DFT results

crystal  space group  functional  remark  calculated band-gap energy [eV]
CsPrS₂  R-3m, #166  HSE06  4f levels left out  3.0